Sr2MgSbAs (Cmc21) was studied in r2SCAN+rVV10, where its stiffness coefficient c44 equals 18.5 GPa, its stiffness coefficient c55 equals 34.8 GPa and its stiffness coefficient c66 equals 32.4 GPa.
Within r2SCAN+rVV10, AuF (Pnma) is found to have a stiffness coefficient c44 of 10.2 GPa, a stiffness coefficient c55 of 17.7 GPa and a stiffness coefficient c66 of 70.0 GPa.
Ga1 Ge1 Mg2 (P2_1/m) was studied in r2SCAN meta-GGA, where its stiffness coefficient c11 equals 111 GPa, its stiffness coefficient c12 equals 40.4 GPa, its stiffness coefficient c13 equals 43.5 GPa, its stiffness coefficient c22 equals 120 GPa, its stiffness coefficient c23 equals 18.7 GPa and its stiffness coefficient c33 equals 96.6 GPa.
Within r2SCAN meta-GGA, B1 Cu1 F5 (C2/c) is found to have a stiffness coefficient c44 of 6.6 GPa, a stiffness coefficient c55 of 25.7 GPa, a stiffness coefficient c66 of 8.8 GPa, a stiffness coefficient c15 of 0.5 GPa, a stiffness coefficient c25 of 8.1 GPa and a stiffness coefficient c35 of -20.4 GPa.
Within r2SCAN meta-GGA, Ga1 Mg2 Sr8 (C2/m) is found to have a stiffness coefficient c44 of 12.2 GPa, a stiffness coefficient c55 of 7.7 GPa, a stiffness coefficient c66 of 10.8 GPa, a stiffness coefficient c15 of -4.4 GPa, a stiffness coefficient c25 of 2.0 GPa and a stiffness coefficient c35 of 0.0 GPa.
Within r2SCAN meta-GGA, Ag1 Mn1 O1 Te1 (P4/nmm) is found to have a stiffness coefficient c11 of 156 GPa, a stiffness coefficient c12 of 95.2 GPa, a stiffness coefficient c13 of 35.0 GPa, a stiffness coefficient c33 of 63.6 GPa, a stiffness coefficient c44 of 8.7 GPa and a stiffness coefficient c66 of 64.9 GPa.
Cu2 La2 O5 (C2/c) was studied in r2SCAN meta-GGA, where its stiffness coefficient c11 equals 207 GPa, its stiffness coefficient c12 equals 105 GPa, its stiffness coefficient c13 equals 88.9 GPa, its stiffness coefficient c22 equals 265 GPa, its stiffness coefficient c23 equals 97.1 GPa and its stiffness coefficient c33 equals 237 GPa.
Within r2SCAN meta-GGA, ErIrGe2 (Immm) is found to have a stiffness coefficient c44 of 70.5 GPa, a stiffness coefficient c55 of 35.2 GPa and a stiffness coefficient c66 of 59.7 GPa.
Au5 Ti3 (P4/mmm) was studied in r2SCAN meta-GGA, where its stiffness coefficient c11 equals 173 GPa, its stiffness coefficient c12 equals 173 GPa, its stiffness coefficient c13 equals 121 GPa, its stiffness coefficient c33 equals 235 GPa, its stiffness coefficient c44 equals 70.7 GPa and its stiffness coefficient c66 equals 107 GPa.
Ag3 F14 Hf2 (P-1) was studied in r2SCAN meta-GGA, where its stiffness coefficient c11 equals 42.1 GPa, its stiffness coefficient c12 equals 29.7 GPa, its stiffness coefficient c13 equals 28.7 GPa, its stiffness coefficient c22 equals 67.0 GPa, its stiffness coefficient c23 equals 32.6 GPa and its stiffness coefficient c33 equals 81.3 GPa.
Within r2SCAN+rVV10, Al2 Sr1 Te4 (I422) is found to have a stiffness coefficient c11 of 40.6 GPa, a stiffness coefficient c12 of 21.5 GPa, a stiffness coefficient c13 of 17.0 GPa, a stiffness coefficient c33 of 78.0 GPa, a stiffness coefficient c44 of 21.7 GPa and a stiffness coefficient c66 of 18.1 GPa.
Within r2SCAN meta-GGA, Ca2 La3 Rh2 (C2/m) is found to have a stiffness coefficient c46 of -1.4 GPa.
SrMn4Sb12 (Im-3) was studied in r2SCAN meta-GGA, where its stiffness coefficient c11 equals 96.0 GPa, its stiffness coefficient c12 equals 17.1 GPa and its stiffness coefficient c44 equals 23.8 GPa.
Within r2SCAN meta-GGA, Al1 La2 Mg1 (P4/mmm) is found to have a stiffness coefficient c11 of 53.1 GPa, a stiffness coefficient c12 of 32.6 GPa, a stiffness coefficient c13 of 34.5 GPa, a stiffness coefficient c33 of 49.4 GPa, a stiffness coefficient c44 of 38.7 GPa and a stiffness coefficient c66 of 37.8 GPa.
Within r2SCAN meta-GGA, C1 Fe3 Zn1 (R-3m) is found to have a stiffness coefficient c11 of 300 GPa, a stiffness coefficient c12 of 102 GPa, a stiffness coefficient c13 of 105 GPa, a stiffness coefficient c33 of 233 GPa, a stiffness coefficient c44 of 103 GPa and a stiffness coefficient c14 of 24.4 GPa.
ScPtAlSi (C2/m) was studied in r2SCAN meta-GGA, where its stiffness coefficient c11 equals 270 GPa, its stiffness coefficient c12 equals 90.2 GPa, its stiffness coefficient c13 equals 81.9 GPa, its stiffness coefficient c22 equals 257 GPa, its stiffness coefficient c23 equals 119 GPa and its stiffness coefficient c33 equals 200 GPa.